Simulation summary

Q: What does DFT-HSE06 give for AgPb3Br6Cl2 [C2/m]?
A: The calculated E_gap is 0.00 eV.

Q: What does r2SCAN+rVV10 shifted to the HSE06 gap give for Tl3Bi2PuTe6 [C2/m]?
A: The calculated optical absorption onset relative to Eg is 0.49 eV, the direct absorption onset at α = 10 μm⁻¹ is 2.04 eV, the direct contribution to the absorption coefficient at 589 nm is 11 per μm and the η_max of an ideal 0.5 μm thick solar cell (direct transitions only) is 20.9 %.

Q: What does DFT-r2SCAN give for In2AgCuPd2Zr2 [P-4m2]?
A: The B0 is 137 GPa.

Q: What does r2SCAN+rVV10 give for La3SrBa4Te8 [R-3m]?
A: The ε′(633 nm) is 3.4 and the imaginary permittivity ε″ at 633 nm is 0.90.